{"compound": "zircon-type ScVO4", "space_group": "I41/amd", "measured": "a = 6.777, c = 6.134 Å (X-ray powder diffraction)", "method": "r²SCAN", "a-axis length [angstrom]": 6.780, "lattice parameter c [angstrom]": 6.117}
{"compound": "lutetium oxyfluoride", "space_group": "R-3m", "method": "r²SCAN", "hole eff. mass (directional harmonic avg.) [mₑ]": 1.644}
{"compound": "Hf₂TaTiV₄Ge₄", "space_group": "Amm2", "method": "MACE-MPA-0 (machine-learned potential)", "mean atomic volume [Å³ per atom]": 16.0}
{"compound": "RbMnO₂", "space_group": "P-1", "system": "sulfur incorporated on the oxygen sublattice (SO) (site 4 of 6), site fraction 1/12", "method": "PBEsol+DMFT", "remark": "not the ground state", "maximum dynamically screened moment of a d shell in the paramagnetic state [μB]": 3.916, "largest instantaneous d-electron local moment [μB]": 4.009}